Calculated properties

At the DFT (r2SCAN) level, Mg2RhPdIn2 in P-4m2 shows a volume of 20.7 Å³/atom.